DFT results

When one Se atom on free-standing pristine monolayer 1H-MoS2 is calculated with r²SCAN+rVV10 (remark: r2SCAN+rVV10 missed the one such barrier measured; bonds of the sheet break open; the guest pulls one of the sheet's atoms from its place), the energy relative to the free atom (at the transition state for passing through) is 5.44 eV.
When one N atom on suspended single-layer 1H-MoS₂ with one upper-face S replaced by O is calculated with RPBE-D3(0) on r²SCAN+rVV10 geometries (remark: r2SCAN+rVV10 missed the one such barrier measured; partly strain, at r2SCAN+rVV10's lattice constant), the energy relative to the free atom (at the transition state for passing through) is 0.42 eV, the energy relative to ½ N2 (at the transition state for passing through) is 5.45 eV and the energy relative to an adatom on the pristine sheet (at the transition state for passing through) is 1.85 eV.
We ran r²SCAN+rVV10 on one Nb atom on free-standing monolayer 1H-WS2 with O in place of one S of the upper face (remark: this method missed its lab check) and found that its energy relative to the free atom (at the transition state for passing through) is 0.58 eV, its energy relative to bulk Nb (at the transition state for passing through) is 7.35 eV and its energy relative to an adatom on the pristine sheet (at the transition state for passing through) is 2.65 eV.
We ran rev-vdW-DF2 on r²SCAN+rVV10 geometries on single Cs atom on freestanding pristine monolayer GaSe (remark: the same calculation in r2SCAN+rVV10 missed its lab check; may not be converged) and found that its energy relative to the free atom (at the transition state for passing through) is 3.03 eV.
When one N atom on free-standing graphene with a V6 pore whose 6 edge carbons are each capped by one H is calculated with r²SCAN+rVV10 (remark: not checked against measurements; roughly relaxed, and needn't be a minimum or a saddle), the energy relative to the free atom (held at the neck of the widest channel) is 0.73 eV.
We ran rev-vdW-DF2 on r²SCAN+rVV10 geometries on one Cl atom on free-standing monolayer 1H-MoS2 with O in place of one S of the upper face (remark: r2SCAN+rVV10 missed the one such barrier measured; bonds of the sheet break open; new bonds form within the sheet; partly strain, at r2SCAN+rVV10's lattice constant) and found that its energy relative to the free atom (at the transition state for passing through) is 5.96 eV, its energy relative to ½ Cl2 (at the transition state for passing through) is 7.37 eV and its energy relative to an adatom on the pristine sheet (at the transition state for passing through) is 6.95 eV.
We ran HSE06+rVV10 on r²SCAN+rVV10 geometries on Re/1T-SnS₂ monolayer with one upper-face S monovacancy (one Re atom, no substrate) (remark: the same calculation in r2SCAN+rVV10 missed its lab check) and found that its energy relative to the free atom (at the transition state for passing through) is -3.96 eV and its energy relative to an adatom on the pristine sheet (at the transition state for passing through) is 0.06 eV.
When one Ca atom on free-standing monolayer 1T-HfSe2 with two Se vacancies, one in each face and as close as they can be is calculated with RPBE on r²SCAN+rVV10 geometries (remark: the same calculation in r2SCAN+rVV10 missed its lab check; may not be converged; the empty opening is metastable), the energy relative to the free atom (at the transition state for passing through) is -0.74 eV and the energy relative to an adatom on the pristine sheet (at the transition state for passing through) is 2.01 eV.
We ran HSE06+rVV10 on r²SCAN+rVV10 geometries on one Hf atom on free-standing monolayer 1H-WSe2 with O in place of one Se of the upper face (remark: the same calculation in r2SCAN+rVV10 missed its lab check; the top is a crossing of two electronic states; the highest hop lies on one face, not in the crossing) and found that its energy relative to the free atom (at the transition state for passing through) is -1.37 eV and its energy relative to an adatom on the pristine sheet (at the transition state for passing through) is 0.28 eV.
When C/1H-WS₂ (one C atom, pristine free-standing monolayer) is calculated with rev-vdW-DF2 on r²SCAN+rVV10 geometries (remark: r2SCAN+rVV10 missed the one such barrier measured; the top is a crossing of two spin states, not a saddle; partly strain, at r2SCAN+rVV10's lattice constant), the energy relative to the free atom (at the transition state for passing through) is -1.14 eV.
When single Re atom on free-standing ML 1T-PtSe₂ with a top-bottom Se vacancy pair at the shortest possible separation is calculated with HSE06+rVV10 on r²SCAN+rVV10 geometries (remark: the same calculation in r2SCAN+rVV10 missed its lab check; may not be converged), the energy relative to the free atom (at the transition state for passing through) is -4.40 eV.
When one N atom on free-standing monolayer h-BN with a four-atom hole (one N and its three neighbours) whose 6 rim atoms are replaced by O is calculated with HSE06-D3(BJ) on r²SCAN+rVV10 geometries (remark: r2SCAN+rVV10 missed the one such barrier measured; changing places with one of the sheet's atoms may be far easier; partly strain, at r2SCAN+rVV10's lattice constant), the energy relative to the free atom (at the transition state for passing through) is 0.47 eV, the energy relative to ½ N2 (at the transition state for passing through) is 5.34 eV and the energy relative to an adatom on the pristine sheet (at the transition state for passing through) is 0.67 eV.
We ran r²SCAN+rVV10 on one H atom on free-standing monolayer h-BN with a single N vacancy (the relaxed defect's two sides differ, and one is called the upper) (remark: r2SCAN+rVV10 missed the one such barrier measured) and found that its energy relative to the free atom (at the transition state for passing through) is -2.11 eV, its energy relative to ½ H2 (at the transition state for passing through) is 0.22 eV and its energy relative to an adatom on the pristine sheet (at the transition state for passing through) is -2.04 eV.